Calculated properties

monoclinic zirconium(IV) oxide (P2$_{1}$/c, #14), nearest-neighbor Ga$_\text{Zr}$–Al$_\text{Zr}$ pair, charge -1, spin 1/2, about C1 symmetry, nucleus: Zr with 7 O at 2.05 to 2.35 Å, 4.89 Å from the atom with the most spin; hybrid DFT (HSE06) (remark: this charge is never the stable one); quadrupolar coupling constant of ⁹¹Zr -39.7 MHz; asymmetry parameter η 0.76; net spin within the atom's Voronoi cell 0.001 electrons
monoclinic hafnium(IV) oxide (P2$_{1}$/c, #14), nearest-neighbor Zr$_\text{Hf}$–S$_\text{O}$ pair, charge +1, spin 1/2, on the O site with 3 Hf at a mean 2.08 Å, about C1 symmetry, nucleus: Zr with 6 O at 2.04 to 2.23 Å and 1 S at 2.89 Å, part of the defect, 2.89 Å from the atom with the most spin; DD-PBE0 on HSE06 geometries (remark: this charge is never the stable one); quadrupolar coupling constant of ⁹¹Zr -50.7 MHz; net spin within the atom's Voronoi cell 0.024 electrons
hafnium zirconate (Pc, #7), nearest-neighbor Y$_\text{Zr}$–W$_\text{Hf}$ pair, polar orthorhombic phase, Hf and Zr in alternate (001) planes, charge -1, spin 1, about C1 symmetry, nucleus: Zr with 7 O at 2.04 to 2.25 Å, 3.44 Å from the atom with the most spin; r2SCAN on HSE06 geometries (remark: not checked against measurements); quadrupolar coupling constant of ⁹¹Zr 17.1 MHz